silicon disulfide [P21/c], substitutional I impurity at the S site (site 2 of 2), 1 of 24 replaced
functional: r2SCAN+D3(BJ)
cell length a: 6.327 Å
b: 7.794 Å
unit-cell parameter c: 5.932 Å
average bond length at the dopant site (2 nearest neighbors): 2.694 Å
volume change per atom: 4.842 %

Er2RuAu3Sn2 [P-4m2]
functional: PBEsol
remark: doubtful: the cells may differ in a second way, such as a distortion that only some of them made, so their differences needn't come from the stated change
cell length a: 4.567 Å
unit-cell parameter c: 7.601 Å

TiCuAl6 [P4/mmm]
functional: r²SCAN
cell length a: 3.899 Å
unit-cell parameter c: 7.954 Å

Th5Pb4 [P63/mcm], substitutional Bi impurity at the Pb site (8-fold site), 1 of 16 replaced
functional: r²SCAN
cell length a: 9.828 Å
unit-cell parameter c: 6.654 Å
average bond length at the dopant site (8 nearest neighbors): 3.259 Å
volume change per atom: 0.035 %

Y2Sc6O [Fm-3m], substitutional Hf impurity at the Y site, 1 of 8 replaced
functional: r²SCAN
cell length a: 9.431 Å
average bond length at the dopant site (12 nearest neighbors): 3.247 Å
volume change per atom: -1.471 %

Hf2ZrC2N [P-3m1]
functional: r²SCAN
cell length a: 3.273 Å
unit-cell parameter c: 8.031 Å

pyrochlore lutetium stannate
functional: r²SCAN
cell length a: 10.32 Å
ρ: 8.447 g/cm3
average nearest-neighbour interatomic distance: 2.099 Å
average distance from Sn to its 6 nearest neighbors: 2.048 Å
lab value: a = 10.294 Å (pyrochlore)

ordered Sr0.5Ca0.5RuO3 [Amm2], substitutional P impurity at the O site (site 2 of 4), 1 of 18 replaced
functional: r²SCAN
cell length a: 7.540 Å
b: 3.199 Å
unit-cell parameter c: 10.05 Å
average bond length at the dopant site (2 nearest neighbors): 2.021 Å
volume change per atom: 4.910 %

Sr2ZrTaO6 [P-1]
functional: r²SCAN
cell length a: 5.745 Å
b: 5.749 Å
unit-cell parameter c: 5.755 Å

InGa5AsSb5 [P3m1]
functional: r²SCAN
cell length a: 4.337 Å
unit-cell parameter c: 21.26 Å

ilmenite cadmium metastannate, substitutional C impurity at the O site, 1 of 24 replaced
functional: r²SCAN
cell length a: 5.514 Å
unit-cell parameter c: 15.00 Å
average bond length at the dopant site (3 nearest neighbors): 2.222 Å
volume change per atom: 0.859 %

Ba2HgSb2 [Cmc21]
functional: HSE06
cell length a: 4.902 Å
b: 18.32 Å
unit-cell parameter c: 8.485 Å
ρ: 6.263 g/cm3
average nearest-neighbour interatomic distance: 3.149 Å
shortest interatomic distance: 2.913 Å

Fe3Co2Ni5 [P3m1], Zn substituting for Co (next to 6 Co and 6 Ni), 12.5% Zn
functional: PBEsol
cell length a: 2.464 Å
unit-cell parameter c: 20.21 Å
average bond length at the dopant site (12 nearest neighbors): 2.468 Å
volume change per atom: 0.487 %

Fe4Ir3Ni [C2/m], substitutional Ru impurity at the Ir site (next to 8 Fe and 4 Ni), 1 of 12 replaced
functional: PBEsol
remark: not the ground state
cell length a: 5.196 Å
b: 5.194 Å
unit-cell parameter c: 7.617 Å
average bond length at the dopant site (12 nearest neighbors): 2.552 Å
volume change per atom: -0.343 %

RbLaSe2 [R-3m], substitutional Br impurity at the Se site, with 6.25% bromine
functional: r²SCAN
cell length a: 4.457 Å
unit-cell parameter c: 23.86 Å
average bond length at the dopant site (3 nearest neighbors): 3.214 Å
volume change per atom: -0.302 %

FrZnAs [P-6m2]
functional: r²SCAN
cell length a: 4.262 Å
unit-cell parameter c: 6.053 Å

Ga4AlAs4Sb [R3m]
functional: HSE06
cell length a: 4.085 Å
unit-cell parameter c: 50.03 Å
ρ: 5.012 g/cm3
average nearest-neighbour interatomic distance: 2.475 Å
shortest interatomic distance: 2.452 Å

CsCl-type PdIn, substitutional Sb impurity at the In site, 1 of 16 replaced
functional: r²SCAN
cell length a: 3.278 Å
average bond length at the dopant site (8 nearest neighbors): 2.873 Å
volume change per atom: 0.999 %

Ru2Co5Cu5 [P3m1], Ni substituting for Cu (site 3 of 5), 20% Ni
functional: PBEsol
cell length a: 2.536 Å
unit-cell parameter c: 24.39 Å
average bond length at the dopant site (12 nearest neighbors): 2.512 Å
volume change per atom: -0.690 %

Zr3MoRh2 [P4/mmm]
functional: r²SCAN
cell length a: 3.318 Å
unit-cell parameter c: 9.782 Å

KTlTeSe4 [Cm]
functional: r²SCAN
cell length a: 10.67 Å
b: 8.527 Å
unit-cell parameter c: 5.204 Å

Mg4Ag2Cu [R-3m], substitutional Sn impurity at the Mg site (11-fold site), 1 of 16 replaced
functional: r²SCAN
cell length a: 4.584 Å
unit-cell parameter c: 21.99 Å
average bond length at the dopant site (11 nearest neighbors): 3.034 Å
volume change per atom: 0.292 %

GaAl2B2As5 [R3m], substitutional Sn impurity at the Ga site, 1 of 4 replaced
functional: r²SCAN
cell length a: 3.791 Å
unit-cell parameter c: 46.82 Å
average bond length at the dopant site (4 nearest neighbors): 2.548 Å
volume change per atom: 1.472 %

Fe2Co3, slab model of the (0001) surface, slab thickness ca. 8 Å, Miller indices {111} referred to the underlying cubic lattice
functional: PBEsol
cell length a: 3.938 Å
average nearest-neighbour interatomic distance: 2.329 Å
vertical distance between the top and bottom atoms: 6.928 Å